Computed values

formula	space group	case	functional	remark	maximum long-time d-shell magnetic moment in the paramagnetic phase [Bohr magnetons]	largest instantaneous d-electron local moment [Bohr magnetons]
Mn2FeC6N6	P-31m, no. 162	-	PBEsol+DMFT	-	4.717	4.748
Ti4CrCN4	C2/m, no. 12	neutral nitrogen vacancy (V_N) (next to 1 Cr and 5 Ti), 30-atom host supercell	PBEsol+DMFT	not the ground state	1.645	2.388
BeTe	F-43m, no. 216	iron substitutional on beryllium (Fe_Be), sublattice concentration 1/16	PBEsol+DMFT	-	3.831	3.860
Ni2GeO4	Fd-3m	Sc substituting for Ni, 1 in 8	PBEsol+DMFT	-	1.886	1.921